Simulation summary

| Formula | Space group | Case | Theory | Result |
|---|---|---|---|---|
| Zn₂GeSiN₄ | P2₁, monoclinic | under biaxial strain of -3% in the (001) plane | GGA-PBEsol | maximum first-shell bond length around germanium 1.844 Å; strain perpendicular to the (001) plane 2.439 % |
| HfNb3Si3Ge | Pm | +0.5% uniaxial strain along [010] | GGA-PBE | maximum first-shell bond length around germanium 2.880 Å; average transverse strain -0.177 % |
| SiGe₅N₈ | Pm, monoclinic | uniaxial strain ∥ [001]: +0.75% | GGA-PBEsol | maximum first-shell bond length around germanium 1.877 Å; average transverse strain -0.225 % |
| Ge3Sn2SiN8 | Pm | +3% uniaxial strain along [100] | GGA-PBEsol | maximum first-shell bond length around germanium 1.876 Å; average transverse strain -0.876 % |
| Ni₂GeSi | Pmn2₁, orthorhombic | - | GGA-PBE | maximum first-shell bond length around germanium 2.782 Å |
| Pd5NiGe3 | Amm2 | +3.6% uniaxial strain along [010] | GGA-PBEsol | maximum first-shell bond length around germanium 2.784 Å; average transverse strain -1.565 % |
| GeSi₂ | Cm, monoclinic | uniaxial strain ∥ [010]: -2% | GGA-PBEsol | maximum first-shell bond length around germanium 2.423 Å; average transverse strain 0.418 % |
| GeBiSbTe4 | C2/m | -1% biaxial strain in the (010) plane | r²SCAN | maximum first-shell bond length around germanium 2.992 Å; strain perpendicular to the (010) plane 0.896 % |
| CoCuGeSi | Pm | -0.8% uniaxial strain along [010] | GGA-PBEsol | maximum first-shell bond length around germanium 2.752 Å; average transverse strain 0.319 % |
| Ge2Si | Pmn21 | -1.5% uniaxial strain along [001] | LDA | maximum first-shell bond length around germanium 2.430 Å; average transverse strain 0.436 % |
| Ti₂NbGe₆ | C222, orthorhombic | under biaxial strain of -3% in the (010) plane | r²SCAN | maximum first-shell bond length around germanium 2.897 Å; strain perpendicular to the (010) plane 1.343 % |
| Pd₄GeSi₃ | Pm, monoclinic | uniaxial strain ∥ [100]: +2% | GGA-PBE | maximum first-shell bond length around germanium 2.861 Å; average transverse strain -0.808 % |
| Li₄GeO₄ | P1̄, triclinic | - | GGA-PBEsol | maximum first-shell bond length around germanium 1.788 Å |
| PtNiGeSi | Pm, monoclinic | under biaxial strain of +3% in the (100) plane | GGA-PBEsol | maximum first-shell bond length around germanium 2.927 Å; strain perpendicular to the (100) plane -2.671 % |
| Ca₂CdGe | Fmmm, orthorhombic | uniaxial strain ∥ [001]: +1% | GGA-PBE | maximum first-shell bond length around germanium 3.304 Å; average transverse strain -0.207 % |
| Pd₂GeSi | P2₁, monoclinic | under biaxial strain of +0.8% in the (001) plane | GGA-PBEsol | maximum first-shell bond length around germanium 3.345 Å; strain perpendicular to the (001) plane -1.737 % |
| SnGeSi₂O₈ | Imm2, orthorhombic | - | GGA-PBEsol | maximum first-shell bond length around germanium 1.931 Å |
| SnSi3Ge4 | Amm2 | - | r²SCAN | maximum first-shell bond length around germanium 2.580 Å |
| alpha-GeSe | - | under biaxial strain of +1% in the (100) plane | rVV10 | maximum first-shell bond length around germanium 2.649 Å; strain perpendicular to the (100) plane -0.509 % |
| Ge₄S₃Se₅ | C2, monoclinic | under biaxial strain of +2% in the (001) plane | GGA-PBE | maximum first-shell bond length around germanium 2.405 Å; strain perpendicular to the (001) plane -0.482 % |
| Ti₅Nb₅Ge₆ | Amm2, orthorhombic | uniaxial strain ∥ [100]: +3.6% | GGA-PBEsol | maximum first-shell bond length around germanium 3.229 Å; average transverse strain -0.578 % |
| Ge₂N₂O | Cmc2₁, orthorhombic | under biaxial strain of +2% in the (100) plane | GGA-PBE | maximum first-shell bond length around germanium 1.864 Å; strain perpendicular to the (100) plane -0.883 % |
| Pt4Pd2GeSi2 | Immm | +1.5% uniaxial strain along [010] | r²SCAN | maximum first-shell bond length around germanium 2.561 Å; average transverse strain -0.611 % |
| Sn2HfGeSi2N8 | Pm | +1.6% biaxial strain in the (001) plane | LDA | maximum first-shell bond length around germanium 1.907 Å; strain perpendicular to the (001) plane -1.283 % |
| orthorhombic ZnGeN2 | Pna21 | +3% biaxial strain in the (001) plane | GGA-PBEsol | maximum first-shell bond length around germanium 1.899 Å |
| Si₄C₃Ge | Amm2, orthorhombic | uniaxial strain ∥ [001]: +2% | r²SCAN | maximum first-shell bond length around germanium 2.234 Å; average transverse strain -0.485 % |
| PtNiGe2 | Pmc21 | -3% uniaxial strain along [001] | GGA-PBEsol | maximum first-shell bond length around germanium 2.897 Å; average transverse strain 1.214 % |
| ZrTiSiGe | Pmm2, orthorhombic | - | GGA-PBEsol | maximum first-shell bond length around germanium 2.990 Å |
| SnSi₄Ge₅ | Cm, monoclinic | under biaxial strain of +1.2% in the (010) plane | GGA-PBE | maximum first-shell bond length around germanium 2.680 Å; strain perpendicular to the (010) plane -0.499 % |
| Ge₄S₂SeTe | Pm, monoclinic | under biaxial strain of +1% in the (001) plane | rev-vdW-DF2 | maximum first-shell bond length around germanium 2.621 Å; strain perpendicular to the (001) plane -0.497 % |
| IrNi₃Ge₂Si₂ | Pm, monoclinic | under biaxial strain of +3% in the (100) plane | GGA-PBEsol | maximum first-shell bond length around germanium 2.829 Å; strain perpendicular to the (100) plane -2.668 % |
| SnGe | Imm2, orthorhombic | under biaxial strain of -1.2% in the (100) plane | GGA-PBEsol | maximum first-shell bond length around germanium 2.642 Å; strain perpendicular to the (100) plane 0.985 % |